Calculated properties

crystal; system; theory; remark; O K-edge XANES peak height (absolute cross section, peak 1 of 3) [Mb]; maximum cross-section σ_max of O K-edge absorption peak 2 of 3 [Mb]; O K-edge XAS peak height (absolute cross section, 3rd of 3 peaks) [Mb]
low-density amorphous InGaZnO4 (4.75 g/cm³); O atom (neighbours Ga at 1.85 Å (which has 4 O), In at 2.13 Å (5 O), In at 2.14 Å (5 O)), defect-free, melt-quenched sample 1, broadened by 1 eV, energy scale aligned to the experimental peak of ZnO; r2SCAN with a full core hole; "not checked against measurements; a learned potential made the glass"; 0.91; 0.97; 0.60